[rev-vdW-DF2] the reaction H2* → 2 H* on Al-terminated Al3Ta(110) precovered with 2.9 I per nm², 1.4 nm² cell (remark: the saddle is mainly another motion than the bond's breaking): H-H distance in the transition state (breaking bond) = 0.78 Å, magnitude of the transition state's imaginary frequency (rigid slab) = 543 cm-1, net Bader charge on the adsorbate in the transition state = -0.10 e, zero-point correction to the forward barrier = 0.03 eV
[rev-vdW-DF2] H2* → 2 H* on Ru(10-15) with 1.8 nm⁻² of preadsorbed 2,4-dimethylpentadienyl, 1.69 nm² cell, dmpd: 2,4-dimethylpentadienyl: H-H distance in the transition state (breaking bond) = 1.01 Å, magnitude of the transition state's imaginary frequency (rigid slab) = 243 cm-1, net Bader charge on the adsorbate in the transition state = -0.15 e, zero-point correction to the forward barrier = -0.04 eV
[rev-vdW-DF2] the reaction H2* → 2 H* on Si-terminated tetragonal WSi2(112) precovered with 12.1 O per nm², 1.24 nm² cell (remark: the barrier may be too high, as the path starts above the reactants' lowest state; the surface itself rearranges; the layer rearranges into a higher form than its reference, and a lower one may exist; may include a further rebuilding of the surface): H-H distance in the transition state (breaking bond) = 0.98 Å, magnitude of the transition state's imaginary frequency (rigid slab) = 633 cm-1, net Bader charge on the adsorbate in the transition state = -0.35 e, zero-point correction to the forward barrier = -0.01 eV